First-principles data

Ge4SeS3 in P-1, I on S's site, an ordered alloy, on the 2i site with 3 Ge neighbours at a mean 2.43 Å | hybrid DFT (HSE06) | nearest-neighbour I–Ge distance, charge state +1 2.80 angstrom | displacement of I from the lattice site in charge state +1 0.13 angstrom | nearest-neighbour I–Ge distance, charge state 0 2.83 angstrom | displacement of I from the lattice site in charge state 0 0.14 angstrom